{"formula": "Ir(CH2CHCH) adsorbed on silicon-terminated IrSi(011) (lattice axes b < a < c) with a precoverage of 15.3 Si per nm²", "case": "1.57 nm² cell", "xc": "rev-vdW-DF2", "remark": "the surface itself rearranges; the layer is metastable", "shortest bond from adsorbate Ir to surface Si [Å]": 2.42, "shortest bond from adsorbate Ir to surface Ir [Å]": 3.01, "shortest bond from adsorbate C to surface Si [Å]": 1.85, "longest C-H bond length within the adsorbate [Å]": 1.11, "longest C-C bond length within the adsorbate [Å]": 1.49, "Ir-C bond length within the adsorbate [Å]": 2.19}